First-principles data

At the the study of a defect in DD-RSH-CAM (with r2SCAN's lattice and size correction) level, the point defect N_O in Al₂MgO₄ [P3m1] shows a DD-RSH-CAM donor ionization energy of 6.24 eV, a defect acceptor ionization energy E_A − E_V from DD-RSH-CAM of 3.38 eV and a depth of the deepest CTL from the closest band edge (DD-RSH-CAM functional) of 3.38 eV.

At the r²SCAN level, Mg2SiO4 [Fd-3m] (remark: with most of the surface rearranged) shows a weighted surface energy γ̄ (Wulff shape) of 1.72 J/m^2, an equilibrium crystal shape (ECS) flatness of 1, an elongation of the equilibrium morphology of 1, a sphericity Ψ of the equilibrium particle shape of 0.96 and an E_f of a 5 nm nanoparticle of -2.899 eV atom⁻¹.

According to r²SCAN, SnCoMnLi [F4̄3m] has a V/N of 14 Å^3/atom.

At the r2SCAN+rVV10 level, chalcopyrite CuBTe₂ shows a formation enthalpy of 0.1 eV atom⁻¹.

At the r2SCAN+rVV10 level, Mn₄(OH)₉F₇·H₂O [P1] shows a formation enthalpy of -1.7 eV atom⁻¹.

According to r²SCAN, the neutral point defect V_O in TaHfBa₂O₆ [P3̄m1] (O-rich) has a defect formation energy of 7.0 eV.

At the r²SCAN level, Mo2Co3Si [P63/mmc] (remark: the magnetic order is undecided) shows a maximum local magnetic moment of 0.71 μ_B, a μ_0M_s of 0.11 T, an absolute DOS spin polarization at E_F of 19 % and an energy change from FM to the most stable non-FM ordering of -1 meV per magnetic atom.

According to r2SCAN+U, CaVO2 [R-3m] has a magnetic moment per atom of 0.0 μB/atom.

According to r²SCAN, Mg₃LuCaLiN₄ [Pm] has a magnetic moment per atom of 0.0 μB/atom.

According to r²SCAN, Ni₂FeTe [I4/mmm] (remark: the magnetic order is undecided) has a maximum local magnetic moment of 3.13 μ_B, a μ_0M_s of 0.00 T, an absolute DOS spin polarization at E_F of 0.00 % and an energy change from FM to the most stable non-FM ordering of -1 meV per magnetic atom.

At the r2SCAN+rVV10 level, defect chalcopyrite Ga₂ZnSe₄ [I4̄] shows a calculated VBM–CBM gap of 2.1 eV. When Ga2ZnSe4 (I-4) is measured, the band gap is 2.2 eV (defect chalcopyrite, 298 K, approximate).

At the r²SCAN level, the Ir₅Si₄ (010) surface [P2₁/m] shows a work function Φ of 4.9 eV.

According to r2SCAN+rVV10, CsSc4O2N3 [R-3m] has a magnetic moment per atom of 0.0 μB/atom.

According to r²SCAN, the Cu₂AgSbSe₄ (112) surface [I4̄2m] has a surface energy σ of 0.3 J/m^2.

According to r²SCAN, CdPt₂Fe [P4/mmm] has a maximum local magnetic moment of 3.41 μ_B, a μ_0M_s of 0.00 T, an absolute DOS spin polarization at E_F of 0.00 % and an energy change from FM to the most stable non-FM ordering of -24 meV per magnetic atom.

According to the study of a defect (r2SCAN+rVV10, against HSE06's band edges), the point defect Hᵢ in ordered Hg₀.₅Cd₀.₅Te [R3m] has an energy of formation of the defect with the Fermi energy at the gap centre, in the growth limit that favours it of 1.35 eV.

According to r²SCAN, TaAl₄N₅ [P3m1] has an incompressibility of 231 GPa.

According to r2SCAN, against HSE06's band edges, the point defect Si_P in AlZnPSe [R3m] has an E_A − E_V for Si of 0.94 eV and a min(E_T − E_V, E_C − E_T) for the deepest defect level of 0.94 eV.

At the r2SCAN+rVV10 level, AuPO₃ [Pmma] shows a G-modulus of 19 GPa and a Young's modulus E of 49 GPa.

At the HSEsol level, In₁₆GeTe₇S₁₆ [Cmm2] shows a calculated energy gap including spin-orbit interaction of 1.41 eV, a crystal density of 4.47 g cm⁻³ and an energy relative to the most stable decomposition products of 75 meV/atom.

According to r2SCAN+rVV10, PbSr₃Se₃S [Pm3̄m] has a formation enthalpy of -2.0 eV atom⁻¹.

According to r²SCAN, the ZrCa₂O₄ (010) surface [Pbca] has a surface energy σ of 1.1 J/m^2.

According to r²SCAN, the Lu₂Si₂O₇ (201) surface [P4₁2₁2] (remark: perhaps lowered by a distortion) has a surface energy σ of 1.5 J/m^2.

According to r²SCAN, NiNa₂N [P3̄m1] has a magnetic moment per atom of 0.0 μB/atom.